With PBE+D3(BJ), we obtain for Cu₂SbBr in #156 a cell volume per atom of 23.4 Å³/atom.